Simulation summary

compound & space group & system & method & remark & result & observed \\
\hline
BaSn3O4 & P-62c & Bi substituting for Sn, 1 in 12 & DFT-r2SCAN & - & net magnetic moment of the simulation cell (spin only) 1 μ_B; largest local magnetic moment (spin contribution) 0.104 μ_B & - \\
monoclinic Ba$_2$PdPH (010) & P2$_1$/m & 6.6 Å film & DFT-PBEsol & - & VBM depth below vacuum 2.66 eV & - \\
hexagonal ScNiSn (10-10) & P-62m & 18.5 Å film & DFT-r2SCAN & - & E$_{vac}$ − E$_F$ 3.72 eV & - \\
tetragonal ScInN$_2$ & P-4m2 & carbon on the nitrogen site (C$_{\mathrm{N}}$), 1 in 16 & DFT-HSE06 & - & calculated max. energy gap near E$_F$ 1.597 eV; calculated gap between the highest occupied and lowest unoccupied levels 1.597 eV; net magnetic moment of the simulation cell (spin only) 1 μ_B; largest local magnetic moment (spin contribution) 0.601 μ_B & - \\
rhombohedral Sc$_3$Pt$_4$In & R-3m & - & r²SCAN+SOC & - & density of electronic states g(E) within roughly 0.2 eV on either side of the Fermi level 0.471 states/eV per atom & - \\
greenockite (CdS) & - & tungsten on the cadmium site (W$_{\mathrm{Cd}}$), 1 in 18 & optB88-vdW & doubtful: it includes the strain energy of another functional's geometry & ΔE$_{sub}$ 3.80 eV & - \\
DyNi2Si2 & I4/mmm & - & PBEsol+U+SOC & - & net magnetic moment μ 1.01 μB per atom & - \\
orthorhombic Ba$_2$CuO$_3$ & Immm & platinum on the copper site (Pt$_{\mathrm{Cu}}$), 1 in 5 & r²SCAN+SOC & doubtful: it includes the strain energy of another functional's geometry & ΔE$_{sub}$ -0.27 eV & - \\
tetragonal TiRhPdGa & I-4m2 & neutral antisite titanium on the gallium sublattice (Ti$_{\mathrm{Ga}}$), 32-atom cell & HSE12s & doubtful: the average over energy may be far from the value at the Fermi level itself, and can even change the other way & density of electronic states g(E) within roughly 0.4 eV on either side of the Fermi level 0.321 states/eV per atom & - \\
Mg2Zn3Se5 & I-4m2 & (100) surface, 4.1 Å film & DFT-HSE06 & - & average nearest-neighbor distance ⟨d$_{NN}$⟩ 2.408 Å; slab thickness between the outermost nuclei 2.588 Å; shortest interatomic contact 2.373 Å & - \\
trigonal Li$_2$BaCaP$_2$ & P-3m1 & - & M06 & - & calculated max. energy gap near E$_F$ 2.141 eV; calculated gap between the highest occupied and lowest unoccupied levels 2.141 eV & - \\
tetragonal Sc$_2$InSi$_2$ & P4/mbm & - & SevenNet-l3i5 (machine-learned potential) & - & V/N 19.1 A^3/atom & - \\
tetragonal ZrTiSi$_2$Se$_2$ & P4mm & neutral antisite selenium on the silicon sublattice (Se$_{\mathrm{Si}}$), 24-atom cell, from the pure elements & LAK & doubtful: it includes the strain energy of another functional's geometry & E$_f$ 0.82 eV & - \\
monoclinic TaMo (010) & C2/m & 9.0 Å film & DFT-HSE06 & - & calculated band-gap energy 0.00 eV & - \\
trigonal Hf$_5$S$_2$Se$_6$Te$_2$ & P3m1 & phosphorus on the tellurium site (P$_{\mathrm{Te}}$) (site 1 of 2), 1 in 6 & MS-PBEl & doubtful: it includes the strain energy of another functional's geometry & ΔE$_{sub}$ 1.01 eV & - \\
YSc2AlO6 & R3 & - & DFT-PBEsol & - & calculated max. energy gap near E$_F$ 4.419 eV; calculated gap between the highest occupied and lowest unoccupied levels 4.419 eV & - \\
Sr2GeO4 & P21/c & Rb substituting for Sr (8-fold site), 1 in 8 & DD-RSH-CAM & - & calculated gap between the highest occupied and lowest unoccupied levels 4.820 eV; net magnetic moment of the simulation cell (spin only) 1 μ_B; largest local magnetic moment (spin contribution) 0.498 μ_B & - \\
cubic InSnBi & F-43m & thallium on the indium site (Tl$_{\mathrm{In}}$), 1 in 8 & DFT-PBEsol & - & density of electronic states g(E) within roughly 0.4 eV on either side of the Fermi level 0.423 states/eV per atom & - \\
alpha-CdP$_2$ & - & - & DFT-HSE06 & - & calculated max. energy gap near E$_F$ 2.112 eV; calculated gap between the highest occupied and lowest unoccupied levels 2.112 eV & CdP2 (phase not stated): band gap 1.93 eV (approximate) \\
orthorhombic VMo$_2$TaS$_8$ & Pmm2 & indium on the molybdenum site (In$_{\mathrm{Mo}}$) (site 2 of 2), 1 in 4 & PET-OMat-S (machine-learned potential) & doubtful: it includes the strain energy of another functional's geometry & ΔE$_{sub}$ 3.91 eV & - \\
delafossite PdCoO$_2$ & - & ruthenium on the cobalt site (Ru$_{\mathrm{Co}}$), 1 in 7 & DFT-r2SCAN & - & a-axis lattice constant 2.864 Å; c-axis length 17.82 Å; average bond length at the dopant site (6 nearest neighbors) 2.002 Å; relative variation of the volume per atom 2.784 % & - \\
rhombohedral CoCu$_6$Al (11-20) & R-3m & 10.1 Å film & HISS & - & calculated band-gap energy 0.00 eV & - \\
Zr6Al2P & P31m & neutral Zr-on-Al antisite, 54-atom cell, from the pure elements & DFT (LDA) & doubtful: it includes the strain energy of another functional's geometry & E$_f$ 1.28 eV & - \\
tetragonal PtIn$_5$ & I4/mcm & - & DFT-r2SCAN & - & a-axis lattice constant 7.107 Å; c-axis length 10.99 Å & - \\